(10-10) surface of hexagonal close-packed ruthenium with one adsorbed sulfur atom per surface cell, terminated with the top layer 0.78 Å above the second layer, surface cell area 92 Å²
functional: PBEsol + Boltzmann transport
remark: the same calculation in r2SCAN missed its lab check
1 - p (0 for a specular surface): 0.636
direction-averaged (ρ − ρ_bulk)·d per surface of a thick film: 4.31 μΩ cm nm
(ρ − ρ_bulk)·d per surface of a thick film, current parallel to [1-210]: 5.33 μΩ cm nm
(ρ − ρ_bulk)·d per surface of a thick film, current parallel to [0001]: 3.29 μΩ cm nm
σd (diffuse scattering, per defect): 17.7 Å²
excess ρ·t over the clean surface for a normalized defect density of 1 nm⁻²: 1.20 μΩ cm nm

CsCl-type IrAl(110) under a thin melt-quenched SiC layer, layer of 43 atoms per nm², mean of 2 samples, 101 Å² surface cell
functional: r2SCAN + Boltzmann transport
remark: this method missed its lab check on pure metals; a learned potential made the layer; a wider cell would probably scatter more
1 - p (0 for a specular surface): 0.367
direction-averaged (ρ − ρ_bulk)·d per surface of a thick film: 15.95 μΩ cm nm
(ρ − ρ_bulk)·d per surface of a thick film, current parallel to [001]: 9.47 μΩ cm nm
(ρ − ρ_bulk)·d per surface of a thick film, current parallel to [1-10]: 22.22 μΩ cm nm